First-principles data

Q: What does HSE06 on r²SCAN geometries give for an In atom (bonded to 5 O at 2.08 to 2.25 Å) in amorphous In-Zn oxide (In:Zn = 1:2) (defect-free, quenched sample 6) (remark: such values missed their lab check, which had only other elements; a learned potential made the glass)?
A: The ¹¹⁵In C_Q is 239 MHz.

Task: estimate the r²SCAN result for an O atom (bonded to 2 Ga and 1 Zn; 3.03 Å from the defect) at interstitial H (charge -1; as a hydroxyl; nearest metals Zn at 2.3 Å, Zn at 2.4 Å, In at 3.0 Å, Ga at 3.0 Å and In at 3.0 Å) in amorphous InGaZnO4 (cooled at 270 K/ps) (remark: such values missed their lab check; a learned potential made the glass; metals trap two of the electrons, and in HSE06 such forms are almost never as stable as charge +1).
Answer: NQCC C_Q for ¹⁷O 4.77 MHz and asymmetry ηQ of the quadrupole coupling tensor 0.46

Q: What does TASK on r²SCAN geometries give for AlN:Se (P6₃mc) with [Se] = 6.7×10²⁰ cm⁻³ (1.39% of N sites) (periodic neutral doping, host r2SCAN lattice, single mirror plane at the site, without spin-orbit coupling) (remark: not checked against measurements)?
A: The computed intrinsic band gap of the host material is 5.874 eV.

Q: What does RPBE ΔSCF on r²SCAN+rVV10 geometries give for a surface Co atom (bonded to H and 9 Co, and to B of the adsorbate; 0.1 Å above the adsorbate-free surface's top heavy atom; one of 2 alike) beside the adsorbed product of the step BH3 → BH2* + H* on adsorbate-free Co (0001) facet (at a coverage of 1.19/nm²) (remark: its lab check passed, but had no case like this; the product may have lower forms; about the mean of a spin-split line)?
A: The binding energy offset of the cobalt 2p3/2 photoemission peak from the substrate's own peak is -0.09 eV.

Q: What does r²SCAN give for C_As-Se_As in zinc-blende gallium monoarsenide (space group F4̄3m) (lowest formation energy configuration for each q)?
A: The lowest eigenvalue of the elastic dipole tensor in charge state 0 (positive for lattice expansion) is -11.4 eV, the median of the three elastic dipole tensor eigenvalues for the defect with charge 0 (positive when the crystal tends to expand) is -11.4 eV and the maximum eigenvalue of the elastic dipole tensor Pij for q = 0 (positive = expansive) is -9.9 eV.

Task: estimate the r²SCAN with HSE06 band edges result for Pdᵢ in wurtzite indium mononitride (μ_Pd = -1.53 eV referenced to elemental Pd) (remark: an unsure finite-size correction; a lower state may be missing; not checked against measurements).
Answer: defect formation energy ΔHD,q (q = +2, EF = EV) 3.66 eV, defect formation energy ΔHD,q (q = +1, EF = EV) 4.11 eV and energy of defect formation with the Fermi level at the gap centre 4.34 eV

Q: What does RPBE//rev-vdW-DF2 give for Rh(CH₂CHCH₂)(CO) on Rh(100) (remark: the same calculation in rev-vdW-DF2 missed its lab check)?
A: The formation energy taking Rh(s), CH₄(g), H₂O(g) and H₂(g) as the reference states is 4.69 eV.

Q: What does harmonic transition-state theory on rev-vdW-DF2 give for the reaction SiH2Cl2* → SiHCl2* + H* on Si-terminated MnP-type RhSi(011) (axes b < a < c) precovered with 4.4 PF3 per nm² (lateral cell area: 1.58 nm²) (remark: this method missed its lab check on clean surfaces' barriers)?
A: The log₁₀ of the forward rate constant kf (s⁻¹) at 200 °C is 6.4, the log₁₀ of the forward rate constant kf (s⁻¹) at 300 °C is 7.1, the log₁₀ of the forward rate constant kf (s⁻¹) at 400 °C is 7.7, the common logarithm of the rate constant of the back reaction in s⁻¹ per site, at 300 °C and unit coverages is 8.0 and the log10 γ (reaction probability per gas-phase collision with the surface, no blocking by the layer, 300 °C) is -6.3.

Q: What does rev-vdW-DF2//r²SCAN+rVV10 give for the reaction Si2H6 → SiH3* + SiH3* (dissociative adsorption) on Ta(110) surface, no adsorbates or surface termination groups (lateral cell area of 1.23 nm²) (remark: not checked against measurements)?
A: The product energy referenced to the separated reactants, at the energetically preferred site found is -3.82 eV.

Task: estimate the rev-vdW-DF2 result for an ordered monolayer of the alkene C14H28 (Si-H* + R-CH=CH2 → Si-CH2CH2R*, R = dodecyl) on Si(110), with one H on each top Si atom (3.19 molecules per nm², 2 per cell).
Answer: number of tail bonds in the gauche conformation 0 per cell, average number of bonds formed with the substrate 1 per molecule and avg. bond length, adsorbate C to substrate Si 1.92 Å

Q: What does r²SCAN+rVV10 give for one N2 molecule in silicon-rich amorphous SiN:H network in which H makes up 13% of the atoms (Si₅₂N₅₆H₁₆ cell) (TS at the bottleneck of a single cell, center 1.81 Å from the nearest atom of the guest-free glass, closest contact d(N···N) = 2.21 Å) (remark: the glass is a bond-switching model; for the intact gas, which may also react with the glass; the gas reacts beyond the saddle; the gas is partly an ion, which semilocal DFT favours)?
A: The net charge of the molecule from Bader analysis is -0.44 e, the molecular bond length is 1.138 Å, the Δr_max of the host atoms is 0.59 Å and the strain energy E_strain of the host glass is 1.17 eV.

Q: What does PBEsol on r²SCAN geometries give for Ni on Zr's site in ZrSi2 (space group Cmcm) (remark: not checked against measurements)?
A: The solution energy of Ni relative to bulk Ni and bulk Zr is 2.88 eV.

Task: estimate the rev-vdW-DF2 result for CH₃CHOH on (CH₃)₃CN/Mo(110) at a precoverage of 2.9 (CH₃)₃CN/nm² (lateral cell area: 1.75 nm²).
Answer: O–H bond distance in the adsorbate 0.98 Å

Q: What does RPBE + harmonic transition-state theory on rescaled r²SCAN geometries and vibrations give for N hopping between interstitial positions in cubic nickel disilicide (space group Fm3̄m) (remark: not checked against measurements)?
A: The log10 diffusivity (m²/s, T = 100 °C) is -9.6, the log10 diffusivity (m²/s, T = 400 °C) is -8.3, the log10 diffusivity (m²/s, T = 800 °C) is -7.9, the Arrhenius activation energy Ea of diffusion at 400 °C is 0.18 eV and the common logarithm of the diffusion frequency factor D₀ in m²/s at 400 °C is -7.0.

Q: What does r²SCAN+rVV10 give for zinc-blende-type GaN alloyed with Be and Si at cation fractions of 12.5% and 12.5%, respectively (fully relaxed, single Ga₃₆Be₆Si₆N₄₈ SQS)?
A: The effective coordination number of N is 3.8 and the average bond length of N is 1.885 Å.

Q: What does GGA-PBEsol give for Co substituting for Al at the Σ7 (321)[-111] symmetric tilt grain boundary in CsCl-type RuAl (1.0 solute atoms per nm²)?
A: The local magnetic moment on the Co solute is 1.20 μB.

Task: estimate the r²SCAN-D4//ωB97X-D3(BJ) result for the reactant complex of the gas-phase protolysis Ru(Me-amd)2(CO)2 + CH3OH → Ru(Me-amd)(CH3O)(CO)2 + HMe-amd (singlet; HMe-amd: N,N'-dimethylacetamidine, Me-amd: N,N'-dimethylacetamidinate) (remark: not checked against measurements).
Answer: enthalpy at 298 K with respect to the infinitely separated reactants -29.0 kJ mol⁻¹

Task: estimate the r²SCAN on HSE06 geometries result for S_N-Sc_Al in wurtzite aluminium nitride (space group P6₃mc) (charge 0, spin 1/2, about Cs symmetry, nucleus: Al with 3 N at 1.85 to 1.87 Å and 1 S at 2.19 Å, 3.71 Å from the atom with the most spin, mean of 2 alike).
Answer: aluminum-27 nuclear quadrupole coupling eQV_zz/h 9.96 MHz and spin density integrated over the atom's Voronoi cell 0.010 electrons

Task: estimate the RPBE ΔSCF on r²SCAN+rVV10 geometries result for a surface Al atom (bonded to 9 Al, and to Hf of the adsorbate; 0.1 Å above the adsorbate-free surface's top heavy atom; one of 2 alike) beside intact adsorbed Hf(NEtMe)4 on bare Al(111) (coverage 0.69 per nm²) (remark: its lab check passed, but had no case like this).
Answer: binding energy of the Al 2p3/2 photoemission line (zero at the Fermi level, calibrated using one measured line) 72.52 eV and binding energy offset of the aluminum 2p3/2 photoemission peak from the substrate's own peak -0.13 eV

Q: What does harmonic transition-state theory on optB88-vdW//rev-vdW-DF2 give for Al(N,N'-diisopropylacetamidinate)(CH₃)* → Al(CH₃)* + N,N'-diisopropylacetamidinate* on Al-terminated NiAl(100) (iPr-amd: N,N'-diisopropylacetamidinate) (remark: the same calculation in rev-vdW-DF2 missed its lab check on barriers; DFT didn't follow the whole path)?
A: The log₁₀ of the forward rate constant kf (s⁻¹) at 200 °C is 2.7, the log₁₀ of the forward rate constant kf (s⁻¹) at 300 °C is 4.5, the log₁₀ of the forward rate constant kf (s⁻¹) at 400 °C is 5.8 and the common logarithm of the rate constant of the back reaction in s⁻¹ per site, at 300 °C and unit coverages is -1.1.

Q: What does r²SCAN give for P_C-Ti_Si in 4H-carborundum (4H structure, net charge +1, at the C position with 4 Si atoms 1.89 Å away and the Si position with 4 C atoms 1.88 to 1.89 Å away)?
A: The mean QTAIM charge q(C) of 3 atoms 2.3 Å from the centre of the defect is -2.48 e, the mean QTAIM charge q(Si) of 3 atoms 2.9 Å from the centre of the defect is 2.65 e, the mean QTAIM charge q(C) of 4 atoms 3.4 Å from the centre of the defect is -2.73 e, the q_Bader(C) for one atom 3.5 Å from the defect center is -2.64 e, the mean QTAIM charge q(Si) of 3 atoms 3.6 Å from the centre of the defect is 2.70 e and the mean QTAIM charge q(C) of 2 atoms 4.3 Å from the centre of the defect is -2.72 e.

Task: estimate the DD-PBE0 on HSE06 geometries result for Al_Zr-Ge_Zr in baddeleyite (zirconium(IV) oxide) (charge 0, spin 1/2, about C1 symmetry, nucleus: O with 1 Al at 1.93 Å and 1 Zr at 2.21 Å, with the most spin) (remark: a lower, rearranged state exists).
Answer: isotropic part of the ¹⁷O hyperfine tensor -48.3 MHz, ¹⁷O anisotropic HFCC A_aniso (A∥ = A_iso + 2A_aniso) -121 MHz, eQV_zz/h at the ¹⁷O nucleus -13.6 MHz and spin density integrated over the atom's Voronoi cell 0.801 electrons

Q: What does r²SCAN give for W in place of Al at the coincident-lattice interface between the Al-terminated (001) face of θ-CuAl₂ and the Ta-terminated (0001) face of WC-type TaN (solute coverage 1 atom per 1.08 nm², 3:15 coincidence cell, 15° rotation, TaN strained 0.1% and -3.7%) (remark: not checked against measurements; an idealized interface, with no sites tried inside the TaN; a lower, rearranged form isn't counted; the host has moments that may be an artifact; the conductor would break within itself first; the fracture surfaces are metastable)?
A: The free-surface segregation energy from a substitutional site in bulk CuAl₂ (negative if bound), solute on the CuAl₂ fracture surface is -1.72 eV.

Task: estimate the r²SCAN result for an In atom (with a share of the trapped electrons; neighbours O at 2.07, 2.24, 2.24 and 2.61 Å; nearest metal Zn at 2.80 Å; 2.66 Å from the defect) at interstitial H (charge -1; as a hydroxyl; nearest metals Zn at 2.5 Å, In at 2.7 Å, Zn at 2.7 Å, Zn at 2.8 Å and In at 3.1 Å) in amorphous mixed oxide of indium, gallium and zinc in the atomic proportions 2:1:3 (remark: not checked against measurements; a learned potential made the glass; metals trap two of the electrons, and in HSE06 such forms are almost never as stable as charge +1; includes a lasting rearrangement of the glass; without the cell's charged background, about 0.2 eV higher per unit of positive charge; with the core hole its sign may differ).
Answer: initial-state In 1s core-level binding energy shift relative to the In average in the defect-free film 0.59 eV and initial-state chemical shift of the In 1s XPS binding energy from the same atom's defect-free value 0.51 eV